{"compound": "Zn3S2Se", "space_group": "P-4m2", "system": "S-site Br (site 2 of 2), 1 in 16", "method": "HSE06", "remark": "doubtful: it includes the strain energy of another functional's geometry", "energy of substitution [eV]": 2.30}
{"compound": "YbCoIn5", "space_group": "P4/mmm", "system": "Pb substituting for In (12-fold site), 1 in 20", "method": "HSE06", "energy of substitution [eV]": 0.15}
{"compound": "iron disilicide", "space_group": "P4/mmm", "system": "Fe-site Sc, 1 in 8", "method": "r2SCAN", "remark": "doubtful", "energy of substitution [eV]": 2.38}
{"compound": "NbMo7", "space_group": "P4/mmm", "system": "V substituting for Mo (site 1 of 4), 1 in 28", "method": "PBEsol", "energy of substitution [eV]": -0.35}
{"compound": "magnesium sesquicarbide", "space_group": "P2_1/c", "system": "C-site F (2-fold site), 1 in 18", "method": "SevenNet-l3i5 (machine-learned potential)", "energy of substitution [eV]": 2.51}
{"compound": "Sr2CuGa", "space_group": "R3m", "system": "Zr substituting for Sr (site 1 of 2), 1 in 14", "method": "HSE06", "energy of substitution [eV]": 1.15}
{"compound": "double perovskite Ba2CdWO6", "space_group": "Fm-3m", "system": "Cd-site Ga, 1 in 4", "method": "r2SCAN+D3(BJ)", "energy of substitution [eV]": 0.84}
{"compound": "La2Pt3Sn", "space_group": "P6_3/mmc", "system": "Sn-site Sb, 1 in 6", "method": "MS0", "remark": "doubtful: it includes the strain energy of another functional's geometry", "energy of substitution [eV]": -0.55}
{"compound": "Cu2In3", "space_group": "P-3m1", "system": "In-site Cd (11-fold site), 1 in 18", "method": "PBEsol", "energy of substitution [eV]": -0.18}
{"compound": "In3Ga2Al3As8", "space_group": "Cm", "system": "Sn substituting for Ga (site 1 of 2), 1 in 6", "method": "r2SCAN+rVV10", "remark": "doubtful: it includes the strain energy of another functional's geometry", "energy of substitution [eV]": 1.22}
{"compound": "MgNi2", "space_group": "Fd-3m", "system": "Ni-site Mn, 1 in 16", "method": "SevenNet-l3i5 (machine-learned potential)", "energy of substitution [eV]": 0.31}
{"compound": "Zr5C3Sn2", "space_group": "C2/m", "system": "C-site B (site 2 of 2), 1 in 9", "method": "r2SCAN", "remark": "doubtful", "energy of substitution [eV]": 0.93}
{"compound": "Fe4Co5Ni7", "space_group": "P2/m", "system": "Fe-site Cr (site 4 of 4), 1 in 8", "method": "PET-OMat-S (machine-learned potential)", "energy of substitution [eV]": 0.41}
{"compound": "AgCuZnGeTe4", "space_group": "I-4", "system": "Ag-site Pb, 1 in 4", "method": "r2SCAN", "energy of substitution [eV]": 0.83}
{"compound": "TiAl2", "space_group": "I41/amd", "system": "Ta substituting for Ti, 1 in 8", "method": "HSE06", "remark": "doubtful: it includes the strain energy of another functional's geometry", "energy of substitution [eV]": 0.52}
{"compound": "VCr2Mn3", "space_group": "P4/mmm", "system": "Cr-site W, 1 in 8", "method": "PBEsol", "energy of substitution [eV]": 0.27}
{"compound": "CoPt3", "space_group": "Pm-3m", "system": "Co-site Cu, 1 in 8", "method": "HSE06", "remark": "doubtful: it includes the strain energy of another functional's geometry", "energy of substitution [eV]": 0.82}
{"compound": "HfCoSi", "space_group": "P4/nmm", "system": "Co-site Cu, 1 in 8", "method": "PBEsol", "energy of substitution [eV]": 0.94}
{"compound": "Mg15Co", "space_group": "P-6m2", "system": "Mg-site Zn (site 5 of 5), 1 in 45", "method": "r2SCAN+rVV10", "remark": "doubtful: it includes the strain energy of another functional's geometry", "energy of substitution [eV]": -0.41}
{"compound": "Ti4SnBiN2", "space_group": "P-6m2", "system": "Bi-site As, 1 in 4", "method": "PBEsol", "remark": "doubtful", "energy of substitution [eV]": -1.26}
{"compound": "Ca2PdZn4Si3", "space_group": "P-4m2", "system": "Zn-site Au (site 3 of 3), 1 in 12", "method": "MS-B86bl", "remark": "doubtful: it includes the strain energy of another functional's geometry", "energy of substitution [eV]": -0.53}
{"compound": "Y3RhSi3", "space_group": "P-1", "system": "Pt substituting for Rh, 1 in 4", "method": "optB88-vdW", "remark": "doubtful: it includes the strain energy of another functional's geometry", "energy of substitution [eV]": -0.33}
{"compound": "Cr3Si-type Mo3Sn", "system": "Mo-site Mg, 1 in 24", "method": "rev-vdW-DF2", "remark": "doubtful: it includes the strain energy of another functional's geometry", "energy of substitution [eV]": 1.03}
{"compound": "IrRh3", "space_group": "I4/mmm", "system": "Rh-site Au (site 1 of 2), 1 in 24", "method": "SevenNet-0 (machine-learned potential)", "energy of substitution [eV]": 0.68}
{"compound": "Hf3ZrC2N2", "space_group": "R3m", "system": "C-site O (next to 3 Hf and 3 Zr), 1 in 8", "method": "HSE06", "energy of substitution [eV]": -2.67}
{"compound": "La3Ir8In", "space_group": "R3m", "system": "In-site Sn, 1 in 4", "method": "MS-B86bl", "remark": "doubtful: it includes the strain energy of another functional's geometry", "energy of substitution [eV]": 0.11}
{"compound": "HfCu4Al", "space_group": "F-43m", "system": "Cu-site Au, 1 in 16", "method": "PBEsol", "energy of substitution [eV]": -0.02}
{"compound": "tetragonal Nb4N3", "system": "Nb-site Re (5-fold site), 1 in 20", "method": "optB88-vdW", "remark": "doubtful: it includes the strain energy of another functional's geometry", "energy of substitution [eV]": 2.71}
{"compound": "MgRh2PtB", "space_group": "P4/mmm", "system": "B-site Ga, 1 in 8", "method": "PBEsol", "energy of substitution [eV]": 1.80}
{"compound": "HfZrTi2N4", "space_group": "R-3m", "system": "Hf-site Ta, 1 in 4", "method": "MACE-MPA-0 (machine-learned potential)", "energy of substitution [eV]": 1.60}
{"compound": "Ni5Al2Ge", "space_group": "C2/m", "system": "Zn substituting for Al, 1 in 8", "method": "PBEsol", "energy of substitution [eV]": 0.61}
{"compound": "Sc3SnO", "space_group": "Pm-3m", "system": "O-site C, 1 in 8", "method": "r2SCAN", "energy of substitution [eV]": 3.38}